DFT-PBE predicts that Ga₅InAsSb₅ (Cm, no. 8) has an energy relative to the composition-weighted average of Ga₆AsSb₅ and In₆AsSb₅ in their Cm forms of 8.241 meV per atom.